We ran PET-OMat-S (machine-learned potential) on ZnIr2Ge [#225] and found that its lowest optical phonon at the zone centre (negative if imaginary) is 128.6 cm⁻¹. When ordered Hg0.8Zn0.2Se0.2Te0.8 [#160] is calculated with Stillinger-Weber (force field), the lowest optical phonon at the zone centre (negative if imaginary) is 22.32 cm⁻¹. We ran PET-OMat-S (machine-learned potential) on SrLi2Se2 [#15] and found that its lowest optical phonon at the zone centre (negative if imaginary) is -62.23 cm⁻¹. When Zr4N2O5 [#108] is calculated with HSE06, the lowest optical phonon at the zone centre (negative if imaginary) is 131.1 cm⁻¹. When ReWS3Se [P3m1] is calculated with rVV10, the lowest optical phonon at the zone centre (negative if imaginary) is 16.87 cm⁻¹. When Lu5HfN6 [#12] is calculated with PET-OMat-S (machine-learned potential), the lowest optical phonon at the zone centre (negative if imaginary) is 108.9 cm⁻¹. We ran SevenNet-l3i5 (machine-learned potential) on TaNb2Si3Ge3 [#5] and found that its lowest optical phonon at the zone centre (negative if imaginary) is 110.6 cm⁻¹. We ran PET-MAD-S 1.6+D3(BJ) (machine-learned potential) on C3BrN [#11] and found that its lowest optical phonon at the zone centre (negative if imaginary) is 16.40 cm⁻¹. When Mo3Co3Cu [#160] is calculated with EAM (force field), the lowest optical phonon at the zone centre (negative if imaginary) is 43.21 cm⁻¹. When FeCoGa [#107] is calculated with r2SCAN (remark: doubtful), the lowest optical phonon at the zone centre (negative if imaginary) is 191.4 cm⁻¹. When VTi2Si2C5 [P3m1] is calculated with HSE06, the lowest optical phonon at the zone centre (negative if imaginary) is 75.88 cm⁻¹. We ran MACE-MPA-0+D3(BJ) (machine-learned potential) on LiTaS3 [Pnma] and found that its lowest optical phonon at the zone centre (negative if imaginary) is -145.9 cm⁻¹. When tetragonal SrHfO3 is calculated with PBEsol, the lowest optical phonon at the zone centre (negative if imaginary) is -72.61 cm⁻¹, the mean electronic relative permittivity is 4.444, the long-wavelength refractive index (mean over directions) is 2.108 and the birefringence (extraordinary less ordinary index) is 0.033. When MgLu2O4 [#64] is calculated with SevenNet-l3i5 (machine-learned potential), the lowest optical phonon at the zone centre (negative if imaginary) is -153.1 cm⁻¹. We ran EAM (force field) on Ta2Mo3 [#139] and found that its lowest optical phonon at the zone centre (negative if imaginary) is 91.35 cm⁻¹. When InCuSb [F-43m] is calculated with PBEsol, the lowest optical phonon at the zone centre (negative if imaginary) is 110.0 cm⁻¹.